Calculated properties

Calculations on RuSi2Ta2(001) surface (C2/m) (7.9 Å film) with DFT (r2SCAN) yield an electronic density of states near the Fermi level (within about 0.2 eV) of 0.821 states/eV per atom.
With HISS, we obtain for GeSY (I4/mmm) an electronic density of states near the Fermi level (within about 0.2 eV) of 0.265 states/eV per atom.
Calculations on the (100) surface of LaCuZnGa2 (I-4m2) (4.3 Å film) with DFT (r2SCAN) yield an electronic density of states near the Fermi level (within about 0.2 eV) of 0.792 states/eV per atom.
Calculations on the (001) surface of Ni2SnAs (Pmmn) (6.5 Å film) with hybrid DFT (HSE06) (remark: doubtful) yield an electronic density of states near the Fermi level (within about 0.2 eV) of 0.341 states/eV per atom.
Calculations on In2NTi2(11-20) surface (R-3m) (10.9 Å film) with r2SCAN+SOC yield an electronic density of states near the Fermi level (within about 0.2 eV) of 0.567 states/eV per atom.
With SOGGA, we obtain for the (100) surface of Ti2Pd2In (P4/mbm) (14.7 Å film) an electronic density of states near the Fermi level (within about 0.2 eV) of 1.079 states/eV per atom.
Calculations on Ba3NSn (P63/mmc) with rev-vdW-DF2 yield an electronic density of states near the Fermi level (within about 0.2 eV) of 0.878 states/eV per atom.
With DFT (r2SCAN), we obtain for the (311) surface of Cu3Ge (Pm-3m) (6.6 Å film) an electronic density of states near the Fermi level (within about 0.2 eV) of 0.332 states/eV per atom.
Calculations on a free-standing 2D crystal of HfSe8SnTa2 (P2/m) (1 layer) with DFT (LDA) yield an electronic density of states near the Fermi level (within about 0.2 eV) of 0.237 states/eV per atom.
Calculations on GeNi6Te2(100) surface (I4mm) (5.5 Å film) with optPBE-vdW yield an electronic density of states near the Fermi level (within about 0.2 eV) of 0.996 states/eV per atom.
With hybrid DFT (HSE06), we obtain for the (110) surface of LaPtAuGa2 (P4/nmm) (8.7 Å film) (remark: doubtful) an electronic density of states near the Fermi level (within about 0.2 eV) of 0.494 states/eV per atom.
With DFT (LDA), we obtain for cobalt digermanide(101) surface (I4/mcm) (7.5 Å film) an electronic density of states near the Fermi level (within about 0.2 eV) of 0.574 states/eV per atom.
With hybrid DFT (HSE06), we obtain for AlGa2Pd4Sc(10-10) surface (R-3m) (6.3 Å film) an electronic density of states near the Fermi level (within about 0.2 eV) of 0.382 states/eV per atom.
With DFT (r2SCAN), we obtain for Ag4LaMg5 (P4/mmm) an electronic density of states near the Fermi level (within about 0.2 eV) of 0.468 states/eV per atom.
Calculations on SSb2Y3(10-10) surface (P-3m1) (7.2 Å film) with HSE03 yield an electronic density of states near the Fermi level (within about 0.2 eV) of 0.637 states/eV per atom.
With DFT (LDA), we obtain for a (11-20) thin film of CaLa2P (about 8 Å thick (on the ordered crystal's own axes)) an electronic density of states near the Fermi level (within about 0.2 eV) of 1.311 states/eV per atom.
With DFT (r2SCAN), we obtain for C3Cr2Ti2(10-11) surface (R-3m) (12.7 Å film) an electronic density of states near the Fermi level (within about 0.2 eV) of 0.580 states/eV per atom, a degree of spin polarisation around EF of 24.57 % and a largest local spin magnetic moment μ_spin of 1.804 Bohr magnetons.
With DFT (LDA), we obtain for the (110) surface of Y4AgZn (P4/mmm) (7.5 Å film) an electronic density of states near the Fermi level (within about 0.2 eV) of 1.325 states/eV per atom.
With hybrid DFT (HSE06), we obtain for Mo4Nb(100) surface (I4/m) (10.6 Å film) an electronic density of states near the Fermi level (within about 0.2 eV) of 0.703 states/eV per atom.
With DFT (r2SCAN), we obtain for PtRhTiZn(100) surface (I-4m2) (6.0 Å film) an electronic density of states near the Fermi level (within about 0.2 eV) of 0.793 states/eV per atom.
Calculations on zirconium dodecaboride(001) surface (Fm-3m) (7.4 Å film) with DFT (LDA) yield an electronic density of states near the Fermi level (within about 0.2 eV) of 0.248 states/eV per atom.
With MS-B86bl, we obtain for Ti2PtCuAl2 (P-6m2) an electronic density of states near the Fermi level (within about 0.2 eV) of 0.826 states/eV per atom.
Calculations on FeGeHf(001) surface (P4/nmm) (12.4 Å film) with DFT (r2SCAN) yield an electronic density of states near the Fermi level (within about 0.2 eV) of 0.393 states/eV per atom.
Calculations on VW(101) surface (P4/nmm) (8.2 Å film) with DFT (PBEsol) yield an electronic density of states near the Fermi level (within about 0.2 eV) of 0.869 states/eV per atom.